Calculated properties

Formula & Symmetry & Case & Functional & Magnetic moment [μB/atom] \\
\hline
TiIrCo2 & P4/mmm & on the lattice of TiIrPt2 & SCAN & 0.73 \\
intermetallic MnRh$_{2}$Ga & Fm-3m, no. 225 & -1.5% [001] uniaxial strain & r2SCAN & 1.09 \\